| Compound | Space group | Case | Method | Remark | Result |
|---|---|---|---|---|---|
| RhGe | Pnma | (001) surface, 9.7 Å film | r2SCAN+SOC | - | work function 4.7 eV |
| orthorhombic RuB₂ | - | - | LDA | - | density of states within about 0.4 eV of the Fermi level 0.259 states/eV per atom |
| ferroelectric LiTaO3 | R3c | (11-20) surface, 5.1 Å film | HSE06@PBE | - | electron affinity 1.8 eV |
| ScSi₂NbO₈ | I4̄m2 | tantalum at the niobium position (TaNb), 1 in every 4 substituted | HSE06 | - | calculated widest gap near the Fermi level 4.497 eV; calculated gap between filled and empty levels 4.497 eV |
| InGaSSe | - | Pb substituting for In in a sheet, 1 in 9 | GGA-PBEsol | doubtful | work function 4.6 eV |
| ZnCdAsPS₆ | P1 | - | rev-vdW-DF2 | doubtful: it includes the strain energy of another functional's geometry | formation energy -0.4 eV per atom |
| Zn₂BaAs₂ | - | (101) surface slab, ca. 12 Å thick, in the ordered crystal's own setting, outermost As sites occupied by Bi | GGA-PBEsol | - | mean distance to the nearest neighbour 2.695 Å; height between the outermost atoms 11.65 Å; distance from a replaced site to the nearest atom of the rest of the film 2.635 Å |
| In₃Sb₃Se₄S₂Te₃ | - | two-dimensional structure | GGA-PBEsol | doubtful | ionization potential 5.7 eV |
| RhZr₂ | I4/mcm | gold at the rhodium position (AuRh), 1 in every 8 substituted | GGA-PBEsol | - | substitution energy 0.3 eV |
| Cr₃W₂Ta₃N₄ | P4mm | carbon at the nitrogen position (CN) (next to 5 Ta and 1 W), 12.5% C doping | GGA-PBE | - | lattice constant a 3.033 Å; lattice constant c 15.00 Å; mean distance from the doped site to its 6 nearest neighbours 2.194 Å; change in volume per atom 0.362 % |
| Mg2SnSiN4 | I-4 | - | PET-OMAD-S (machine-learned potential) | - | bulk modulus 147 GPa |
| NbAlO₄ | Cmmm | - | LDA | - | formation energy -3.2 eV per atom |
| orthorhombic PtSi | Pnma | Al substituting for Si, 25% Al | r²SCAN | - | density of states within about 0.4 eV of the Fermi level 0.197 states/eV per atom |
| Si4C3Sn | Pm | - | optB86b-vdW | - | calculated band gap 0.0 eV |
| CdMgCs₂Br₆ | P3̄m1 | (101̄0) surface, d_slab = 19.7 Å | GGA-PBEsol | - | calculated band gap 3.3 eV |
| GaAl₂La₃O₉ | P3̄m1 | - | GGA-PBE | - | calculated band gap 3.4 eV |
| HfSiC2 | - | (11-20) film, about 10 Å thick (on the ordered crystal's own axes) | vdW-DF-cx | - | electron affinity 2.7 eV |
| Al₂SbAs | P4̄m2 | - | GW (G0W0@PBEsol) | - | calculated band gap 1.2 eV |
| Li8Na4HgPb3 | Pm-3m | - | PET-OMat-S (machine-learned potential) | - | shear modulus (Hill average) 13.72 GPa; Young's modulus (Hill average) 33.62 GPa; highest zone-centre vibration of the computed cell 291.7 cm⁻¹; energy of mixing from Li2NaPb and Li2NaHg in the Fm-3m structure -0.180 meV/atom; Poisson's ratio (Hill average) 0.225; longitudinal speed of sound in a polycrystal 2.886 km/s |
| Al₃InZn₂O₈ | Cm | - | GGA-PBE | - | density 5.000 g/cm³; mean distance to the nearest neighbour 1.929 Å; lattice constant a 17.25 Å; lattice constant b 3.179 Å; lattice constant c 5.543 Å; β of the conventional cell 96.53 ° |
| CoNiSi | Pnma | (100) surface, 7.4 Å film | GGA-PBEsol | - | density of states within about 0.2 eV of the Fermi level 0.949 states/eV per atom |
| SbAsI₆ | R3 | two-dimensional structure, 2-layer | r2SCAN+rVV10 | doubtful | electron affinity 3.9 eV |
| Te5Se3 | Pm-3m | - | PET-OMAD-S (machine-learned potential) | doubtful: the cell and its end members may not have kept one structure | energy of mixing from Te and Se in the Pm-3m structure -9.520 meV/atom |
| CuKS₂ | Cmcm | (100) surface, d_slab = 8.1 Å | PET-MAD-S 1.6 (machine-learned potential) | - | surface energy 0.2 J/m² |